DFT results

When CmCo₂ (No. 227) (CmPt2 parent lattice) is calculated with DFT-r2SCAN, the lowest optical phonon frequency at Γ (imaginary shown as negative) is -66.89 1/cm.

When Mg₄Te₃O (No. 215) is calculated with DFT-HSE06, the computed bandgap is 0.92 eV.

We ran BLYP on Sr₂NaLaIr (No. 123) and found that its volume is 40.8 Å³ per atom.

We ran DFT (LDA) on NiInSn (No. 46) and found that its volume is 17.6 Å³ per atom.

We ran SevenNet-l3i5 (machine-learned potential) on NiZnGaAl (No. 216) (remark: without LO-TO splitting) and found that its highest optical phonon frequency at Γ is 250 1/cm.

When Rh2CuAl (P4/mmm) is calculated with MACE-MPA-0 (machine-learned potential), the E_f is -0.55 eV/atom.

When HfZrV₂Si₂ (No. 107) (keeping the HfZrNb₂Si₂ lattice) is calculated with SCAN, the DOS within ~0.2 eV of EF is 0.562 states/eV per atom.

We ran SevenNet-l3i5 (machine-learned potential) on La₂Rh₄FeNiB₂ (No. 139) and found that its elastic stiffness constant C44 is 22.14 GPa, its νH is 0.401, its longitudinal wave speed cL in a polycrystal is 4.460 km s⁻¹, its isotropic aggregate VS is 1.810 km s⁻¹ and its Debye temperature from elastic constants is 245.8 K.

We ran LAK on HfPdAgGa (No. 216) and found that its DOS within ~0.2 eV of EF is 0.332 states/eV per atom and its mean magnitude of the group velocity on the Fermi surface is 5.530 10⁵ m/s.

When BaSiTeO6 (P-6c2) is calculated with DFT-HSE06 (remark: doubtful: it includes the strain energy of another functional's geometry), the E_f is -2.22 eV/atom.

When Mg₄Te₇O (No. 146) is calculated with rMS-RPBEl, the volume is 27.6 Å³ per atom.

We ran r2SCAN+rVV10 on cubic perovskite SrSiO₃ (+3% [110] uniaxial strain, lateral dimensions fixed) and found that its strain energy is 12.67 meV atom⁻¹ and its uniaxial normal stress (compression negative) is 13.69 GPa.